Simulation summary

When Ga3HfNiZr in R3m is calculated with HSE06, the density of states within about 0.4 eV of the Fermi level is 0.560 states/eV per atom, the highest zone-centre vibration of the computed cell is 295.9 cm⁻¹ and the energy of mixing from Hf2NiGa3 and Zr2NiGa3 in the R-3m structure is 0.752 meV/atom.
We ran rMS-RPBEl on NbO12Y6 in R-3 and found that its density of states within about 0.4 eV of the Fermi level is 0.569 states/eV per atom.
When AlNi in Pmmn is calculated with LDA (VWN), the density of states within about 0.4 eV of the Fermi level is 0.444 states/eV per atom.
We ran optB88-vdW on Bi2S3SbSc6 in C2/m (+1.6% strain applied along the [010] axis) and found that its density of states within about 0.4 eV of the Fermi level is 0.524 states/eV per atom.
When B3CPd8 in P422 is calculated with LDA, the density of states within about 0.4 eV of the Fermi level is 0.385 states/eV per atom.
We ran PBEsol on In3NAsSb in Cm and found that its density of states within about 0.4 eV of the Fermi level is 0.196 states/eV per atom.
When TaPd2 in C2/m is calculated with rVV10, the density of states within about 0.4 eV of the Fermi level is 0.593 states/eV per atom.
When VMoS3Se in P1 is calculated with mTASK, the density of states within about 0.4 eV of the Fermi level is 0.459 states/eV per atom.
When GeSi9Sn2 in P3m1 (+1.2% strain applied along the [0001] axis) is calculated with LDA, the density of states within about 0.4 eV of the Fermi level is 0.130 states/eV per atom.
When Co2GeTi in I4/mmm is calculated with r2SCAN, the density of states within about 0.4 eV of the Fermi level is 0.214 states/eV per atom, the spin polarisation near the Fermi level is 93.36 % and the largest spin moment on one atom is 1.187 μB.
When Pt2Ru in Cmcm is calculated with PBEsol, the density of states within about 0.4 eV of the Fermi level is 1.444 states/eV per atom, the Drude plasma energy (mean over directions) is 5.146 eV and the resistivity times mean free path, ρλ (mean over directions) is 6.495 10⁻¹⁶ Ω m².
When NbN in Pm-3m is calculated with r2SCAN, the density of states within about 0.4 eV of the Fermi level is 0.698 states/eV per atom.
We ran HSE06 on Hf6Mo2Pd3W in Cmmm and found that its density of states within about 0.4 eV of the Fermi level is 0.523 states/eV per atom and its energy of mixing from Hf2MoPd and Hf2WPd in the P4/mmm structure is 0.621 meV/atom.
When AlGaSc6Si4 in C2/m is calculated with r2SCAN, the density of states within about 0.4 eV of the Fermi level is 0.508 states/eV per atom, the highest zone-centre vibration of the computed cell is 389.2 cm⁻¹ and the energy of mixing from Sc3AlSi2 and Sc3GaSi2 in the Immm structure is 0.115 meV/atom.
We ran rev-vdW-DF2 on Cd5Ni4Pd2Zn in I4/mmm and found that its density of states within about 0.4 eV of the Fermi level is 0.431 states/eV per atom.
When Pd3In in R-3m is calculated with r2SCAN, the density of states within about 0.4 eV of the Fermi level is 0.728 states/eV per atom.
We ran PBEsol on AgHfSc in P2_1/m and found that its density of states within about 0.4 eV of the Fermi level is 0.869 states/eV per atom.
When BaPtSn in P-6m2 is calculated with PBEsol, the density of states within about 0.4 eV of the Fermi level is 0.784 states/eV per atom.
We ran r2SCAN on AlGaSi4Y4 in C2/m and found that its density of states within about 0.4 eV of the Fermi level is 0.439 states/eV per atom, its highest zone-centre vibration of the computed cell is 377.4 cm⁻¹ and its energy of mixing from Y2AlSi2 and Y2GaSi2 in the Immm structure is 1.492 meV/atom.
When GdInTm in P6_3/mmc is calculated with HSE06, the density of states within about 0.4 eV of the Fermi level is 0.704 states/eV per atom, the spin polarisation near the Fermi level is -57.74 % and the largest spin moment on one atom is 7.091 μB.
We ran PBEsol on C6HfNb3Ta2 in P4mm and found that its density of states within about 0.4 eV of the Fermi level is 0.334 states/eV per atom, its shear modulus (Hill average) is 224.8 GPa, its Young's modulus (Hill average) is 544.9 GPa, its elastic constant C11 is 596.0 GPa, its elastic constant C12 is 233.3 GPa and its elastic constant C13 is 113.2 GPa.
We ran LDA on CNbTa in P-1 and found that its density of states within about 0.4 eV of the Fermi level is 0.412 states/eV per atom.
We ran HSE06+D3(BJ) on Mo3S6Te2Ti in P3m1 (using the ZrMo3S6Te2 cell parameters) and found that its density of states within about 0.4 eV of the Fermi level is 0.145 states/eV per atom and its largest spin moment on one atom is 0.054 μB.
When Sc6As2PS3 in C2/m is calculated with r2SCAN-L, the density of states within about 0.4 eV of the Fermi level is 0.414 states/eV per atom and the energy of mixing from Sc2AsS and Sc2PS in the R-3m structure is 1.417 meV/atom.